DFT results

Within vdW-DF2, GaSrN in P4/nmm, no. 129 is found to have a calculated band gap of 0.0 eV. the (010) HfSr2Te4 surface in Pbam, no. 55 (film 6.6 angstroms in thickness) was studied in N12-SX, where its calculated band gap equals 1.3 eV. Within r2SCAN+SOC, the (100) InTa2Se2S2 surface in Imm2, no. 44 (film 5.1 angstroms in thickness) is found to have a calculated band gap of 0.0 eV. Within r²SCAN, the (10-10) Ir2Ti3Ge3 surface in P-62m, no. 189 (film 18.3 angstroms in thickness) is found to have a calculated band gap of 0.0 eV. Within HSE06, the (100) Ga4In5Zn surface in C2/m, no. 12 (film 8.4 angstroms in thickness) is found to have a calculated band gap of 0.0 eV. Within HSE12, the (001) FeSeS surface in P2_13, no. 198 (film 5.5 angstroms in thickness) is found to have a calculated band gap of 3.3 eV. Within GAM, IrRu in P-6m2, no. 187 is found to have a calculated band gap of 0.0 eV. ZnSiO3 in R3m, no. 160 was studied in sX-LDA, where its calculated band gap equals 4.0 eV. TiLiRb2Cl6 in P-3m1, no. 164 was studied in HSE12s (remark: doubtful: the cells may differ in a second way, such as a distortion that only some of them made, so their differences needn't come from the stated change), where its calculated band gap equals 3.3 eV. The (010) surface of BaAg5Ga2 in Immm (11.3 Å film) was studied in PBEsol, where its calculated band gap equals 0.0 eV. Within LDA, Y3Pt2Cd4 in C2/m is found to have a calculated band gap of 0.0 eV. Within AM05, the (11-20) Cu2NiSr surface in R3m, no. 160 (film 4.1 angstroms in thickness) is found to have a calculated band gap of 0.0 eV. PdCo4Sc5 in P4/mmm, no. 123 was studied in r²SCAN, where its calculated band gap equals 0.0 eV. MgHfPtPd in F-43m was studied in HISS, where its calculated band gap equals 0.0 eV. Within TASK, the (100) NaCsPo surface in P4/nmm, no. 129 (film 13.4 angstroms in thickness) is found to have a calculated band gap of 3.3 eV. the (100) Al2Ga3InAs6 surface in C2, no. 5 (film 18.2 angstroms in thickness) was studied in HISS+SOC, where its calculated band gap equals 1.7 eV.